Computed values

Within transition-state theory on rev-vdW-DF2//r²SCAN+rVV10, H2 adsorbed on TiN(111), with a full layer of O in the places of the next N, and H on one O in three, carrying the product of O-H* + Mo(NMe2)4 → O-Mo(NMe2)3* + HNMe2 (0.93 nm² cell, gas at 10 Pa) (remark: not checked against measurements; the precursor's own reaction is doubtful) is found to have a log10 of the equilibrium fractional coverage by the intact molecule, ignoring reactions (250 °C) of -7.6.
(cyclopentadienyl)tris(dimethylamido)hafnium adsorbed on a full inhibitor layer of (dimethylamino)dimethyl(octyl)silane (bound by SiMe2(nOct)(NMe2) + H* → SiC10H23* + C2H7N; 2.8 per nm²), less one molecule per cell, on OH-terminated amorphous SiO2 (4.1 OH nm⁻²) (at a gas pressure of 10 Pa, in a 1.45 nm² simulation cell) was studied in transition-state theory on HSE06-D3(BJ)//r²SCAN+rVV10 (remark: not checked against measurements; a better pose may have been missed; one patch of a glass that a learned potential made; the reference layer relaxed to a lower form; the slab has a lower form; with estimated vibrations), where its log10 of the equilibrium fractional coverage by the intact molecule, ignoring reactions (250 °C) equals -7.5.
Acetone adsorbed on OH-terminated amorphous HfO2 (6.7 OH nm⁻²) (at a gas pressure of 10 Pa, in a 1.19 nm² simulation cell) was studied in transition-state theory on r²SCAN+rVV10 (remark: not checked against measurements; one patch of a glass that a learned potential made), where its log10 of the equilibrium fractional coverage by the intact molecule, ignoring reactions (250 °C) equals -3.5.
HfCl4 adsorbed on a full inhibitor layer of (dimethylamino)trimethylsilane (bound by SiMe3(NMe2) → SiC3H9* + C2H6N*; 1.2 per nm²) on 0.50 ML O/W(110) in the (2×1) phase (3-fold hollow sites) (at a gas pressure of 10 Pa, in a 1.70 nm² simulation cell) was studied in transition-state theory on rev-vdW-DF2//r²SCAN+rVV10 (remark: not checked against measurements; with estimated vibrations), where its log10 of the equilibrium fractional coverage by the intact molecule, ignoring reactions (250 °C) equals -0.8.
Within transition-state theory on optB88-vdW//r²SCAN+rVV10, pentakis(dimethylamido)tantalum adsorbed on a full inhibitor layer of aniline (bound by aniline → C6H6N* + ½ H2; 5.4 per nm²) on bare Cu(111) (1.48 nm² cell, gas at 10 Pa) (remark: not checked against measurements; with estimated vibrations) is found to have a log10 of the equilibrium fractional coverage by the intact molecule, ignoring reactions (250 °C) of -8.4.
Within transition-state theory on rev-vdW-DF2//r²SCAN+rVV10, bis(ethylcyclopentadienyl)ruthenium adsorbed on a full inhibitor layer of 1-hexene (bound by BuCHCH2 → C6H11* + ½ H2; 4.4 per nm²), less one molecule per cell, on clean Ru(0001) (at a gas pressure of 10 Pa, in a 1.57 nm² simulation cell) (remark: not checked against measurements; with estimated vibrations) is found to have a log10 of the equilibrium fractional coverage by the intact molecule, ignoring reactions (250 °C) of -6.7.